First-principles data

At the DFT (r2SCAN) level, AuBaGe2 (Cmcm, orthorhombic) shows a volume of 24.7 Å³/atom.